Calculated properties

* rhombohedral NaScAg$_2$Cl$_6$ [R3, no. 146]: r2SCAN+D3(BJ)-ATM average ε$_∞$ 3.424, directionally averaged long-wavelength refractive index 1.850, birefringence (n$_e$ − n$_o$) -0.040
* cubic LaAu$_4$In [F$\bar{4}$3m, no. 216], at the lattice parameters of LaCu$_4$In: PBEsol (remark: without LO-TO splitting) ω$_{max}$(Γ) 331 cm-1
* tetragonal LaAuZnGa$_2$ [I$\bar{4}$m2, no. 119], at the lattice parameters of LaCuZnGa$_2$: optB88-vdW average DOS within approximately ±0.2 eV of the Fermi level 0.359 states/eV per atom
* In4Al3P6As [R3m]: HSE06 volume 23.8 Å3/atom
* monoclinic Ga$_4$Al$_2$AsP$_5$ [Cm, no. 8]: optPBE-vdW m$_h$* (harmonic average over directions) 0.287 m0, Ga$_2$AlP$_3$–Ga$_2$AlAs$_3$ mixing energy (Cmc21 endmembers as reference) 6.926 meV atom⁻¹
* orthorhombic GaAl$_4$N$_5$ [Imm2, no. 44], [100] axis strained uniaxially by -0.5%: r2SCANh theoretical direct band gap 4.460 eV
* γ-Ge3N4 [Fd-3m], at 10 GPa: B1WC theoretical direct band gap 3.550 eV
* trigonal BaGaBi [P3m1, no. 156]: PBEsol second-order elastic constant C$_{33}$ 44.78 GPa, second-order elastic constant C$_{44}$ 29.42 GPa, ν$_{VRH}$ 0.271, polycrystalline longitudinal sound velocity 2.954 km s⁻¹, polycrystalline transverse sound velocity 1.655 km s⁻¹, θ$_D$ from elastic constants 171.7 K
* cubic RhCoAl$_2$ [Fm$\bar{3}$m, no. 225]: PBEsol bulk modulus 202 GPa
* tetragonal BaVNiAs$_2$ [I$\bar{4}$m2, no. 119], at the lattice parameters of BaVNiP$_2$: SevenNet-0 (machine-learned potential) (remark: without LO-TO splitting) ω$_{max}$(Γ) 254 cm-1
* YIrAl4Si2 [P4/mmm]: LDA average DOS within approximately ±0.2 eV of the Fermi level 0.315 states/eV per atom
* LuAuF6 [R-3, no. 148], in the YAuF6 lattice: PBEsol (remark: without LO-TO splitting) ω$_{max}$(Γ) 559 cm-1
* tetragonal CdSc$_2$O$_4$ [P$\bar{4}$2m, no. 111]: PBEsol (remark: without LO-TO splitting) ω$_{max}$(Γ) 649 cm-1
* tetragonal CaRhSn [P4/nmm, no. 129]: PBEsol volume 22.6 Å3/atom
* tetragonal Ca$_2$As [I4/mmm, no. 139]: r2SCAN+D4 theoretical band gap 0.00 eV
* ZrRu3Si2 [P6/mmm]: HSE06 formation energy from the elements -0.70 eV/atom
* cubic ScIrAg$_6$ [Fm$\bar{3}$m, no. 225]: v2-sregTM (remark: doubtful) average DOS within approximately ±0.2 eV of the Fermi level 0.526 states/eV per atom
* orthorhombic Pd$_4$Sn [Cmmm, no. 65]: r2SCAN+rVV10 formation energy from the elements -0.28 eV/atom
* InAlBAs3 [Pmn2_1, no. 31], in the InAlBP3 lattice: HSE06 theoretical band gap 0.77 eV
* rhombohedral Cd$_2$Mg$_3$STe$_4$ [R3m, no. 160]: r2SCAN volume 32.3 Å3/atom
* tetragonal MgCu$_2$HfTe$_4$ [I$\bar{4}$2m, no. 121], (001) in-plane biaxial strain of -3%, no out-of-plane cell relaxation: r2SCAN (remark: doubtful) static dielectric constant 10.8
* Ca3GeS4 [Pmm2]: PET-OMat-S (machine-learned potential) volume 22.9 Å3/atom
* tetragonal CaPd$_2$PAs [I4mm, no. 107]: HISS average DOS within approximately ±0.2 eV of the Fermi level 0.296 states/eV per atom
* Cs2RbAsF6 [Fm-3m]: HSE06 theoretical direct band gap 5.861 eV
* orthorhombic CdHg$_2$Te$_2$Se [Cmc2$_1$, no. 36]: r2SCAN density ρ 7.056 g/cm³, mean distance to the closest neighbouring atom 2.730 angstrom, lattice parameter a 13.63 angstrom, lattice parameter b 7.857 angstrom, unit-cell edge length c 7.454 angstrom, average nearest-neighbor distance around Te (CN = 4) 2.840 angstrom
* cubic NaCaBi [F$\bar{4}$3m, no. 216]: MS2 electron effective mass m* 0.12 m0
* monoclinic Hf$_2$VS$_2$Se$_3$Te [Cm, no. 8]: r2SCAN total magnetic moment per atom 0.14 μB/atom
* trigonal Zr$_2$Mo [P$\bar{3}$m1, no. 164], at the lattice parameters of Ta$_2$Mo: HSE06 average DOS within approximately ±0.2 eV of the Fermi level 1.027 states/eV per atom
* tetragonal Ta$_3$In [P4/mmm, no. 123], [001] axis strained uniaxially by +2.4%: rMS-RPBEl average DOS within approximately ±0.2 eV of the Fermi level 0.530 states/eV per atom, mean Fermi velocity ⟨v$_F$⟩ 3.909 10⁵ m/s, energy difference ΔE with respect to the unstrained lattice 4.168 meV atom⁻¹, σ (uniaxial, tension positive) 3.049 GPa
* cubic Ba$_2$IrNiO$_6$ [Fm$\bar{3}$m, no. 225], (001) in-plane biaxial strain of +3%: PBEsol (remark: doubtful: two programs disagree under PBEsol) total magnetic moment per atom 0.48 μB/atom
* tetragonal lithium azide [I4/mcm, no. 140]: r2SCAN m$_h$* (harmonic average over directions) 1.295 m0
* MgHgZnTe3 [Pmm2]: PBEsol formation energy from the elements -0.44 eV/atom